Computed values

compound & symmetry & case & theory & remark & work function Φ [eV] \\
\hline
InAlS3 & - & Cl-for-S substitution (site 1 of 3) in a sheet, substituted fraction x = 1/24 & HSE06 & doubtful & 4.30 \\
monoclinic SnPtS2Se2 & Cm & 2D form, 4 ML & optB86b-vdW & doubtful & 4.74 \\
tetragonal Pt3AuZn4 & P4/mmm & (110) surface plane, 6.0 Å thin film & HSE06 & - & 4.65 \\
NiCu3 & - & (001)-oriented film, ~13 Å slab cut parallel to {10-10} of the hexagonal parent structure, with Fe occupying the outermost Cu sites & HSE06 & - & 4.27 \\
orthorhombic Hf2CuSi4 & Cmcm & (001) surface plane, 5.5 Å thin film & r2SCAN & - & 4.39 \\
tetragonal InGaAsSb & P4mm & (110) surface plane, 8.1 Å thin film & HSE06 & - & 4.13 \\
orthorhombic NbRu3Ni2Al4 & Amm2 & (010) surface plane, 4.2 Å thin film & HISS & - & 4.81 \\
Sc4PtCu2Al & R-3m & (11-20) surface, 11.5 Å film & HSE06 & - & 3.68 \\
hexagonal Ni2SnTe2 & P6_3/mmc & 2D form, 2 ML & LDA & - & 5.07 \\
tetragonal Y4Ag & I4/mmm & (101) surface plane, 10.4 Å thin film & r2SCAN & - & 2.84 \\
Mg6Pt5Ag & - & (001)-oriented film, ~14 Å thick ({101} of the parent tetragonal lattice), outermost Mg replaced by In & r2SCAN & - & 4.44 \\
hexagonal ZnMoN2 & P6_3mc & (11-20) surface plane, 5.8 Å thin film & PBEsol & - & 3.86 \\
hexagonal Ti4C2AsP & P-6m2 & (11-20) surface plane, 7.8 Å thin film & v2-sregTM & - & 4.27 \\
tetragonal PtZn3 & I4/mmm & (100) surface plane, 9.5 Å thin film & AM05 & - & 3.71 \\
trigonal Fe3Co4Ge2 & P-3m1 & (0001) surface plane, 7.4 Å thin film & PBEsol & - & 4.19 \\
monoclinic Cu7Al3 & C2/m & (110) surface plane, 3.6 Å thin film & LDA & doubtful: the cells may differ in a second way, such as a distortion that only some of them made, so their differences needn't come from the stated change & 4.68 \\
rhombohedral CsCrSe2 & R-3m & (11-20) surface plane, 5.8 Å thin film & r2SCAN+rVV10 & - & 3.32 \\
HfZrRuCo & F-43m & (110) surface, 6.7 Å film & EV93 & - & 3.71 \\
hexagonal LuCuSi & P6_3/mmc & (11-20) surface plane, 8.1 Å thin film & r2SCAN & - & 3.91 \\
monoclinic AgAl & P2_1/m & (001) surface plane, 6.6 Å thin film & HSEsol & doubtful & 4.30 \\
hexagonal Ti4AlSnC2 & P-6m2 & (11-20) surface plane, 4.6 Å thin film & HSE12s & - & 3.59 \\
orthorhombic Ca2LaIr & Pnma & (010) surface plane, 14.4 Å thin film & HSE06 & - & 2.58 \\
monoclinic Au2Cu8Ge & C2/m & (110) surface plane, 9.6 Å thin film & MS-B86bl & - & 4.46 \\
hexagonal ScPdGa & P-6m2 & (11-20) surface plane, 6.5 Å thin film & HSE06 & - & 4.37 \\
CaNbBi2O8 & Cmmm & (010) surface, 7.1 Å film & r2SCAN & - & 6.16 \\
orthorhombic GeSiCSn & Pmm2 & (100) surface plane, 9.0 Å thin film & r2SCAN & - & 4.76 \\
trigonal PtCuAl & P-3m1 & (11-20) surface plane, 6.4 Å thin film & r2SCAN & - & 4.93 \\
cubic NbRhCuIn & F-43m & (110) surface plane, 8.9 Å thin film & BLYP & - & 3.69 \\
Zr3RuFe2 & P4/mmm & (101) surface, 9.0 Å film & PBEsol & - & 3.74 \\
La2NiGa10 & I4/mmm & (101) surface, 4.2 Å film & PBEsol & - & 4.02 \\
trigonal InSnSb & P3m1 & (11-20) surface plane, 8.6 Å thin film & PBEsol & - & 4.27 \\
orthorhombic Nb6Mo5Cu & Immm & (001) surface plane, 13.5 Å thin film & BEEF-vdW & - & 4.88 \\